According to MACE-MPA-0 (machine-learned potential), Li₂Al₂P₂IBr [P3m1, No. 156] (1/1 superlattice) has a largest normal-mode wavenumber at the simulation cell's Brillouin-zone center of 455.7 cm-1.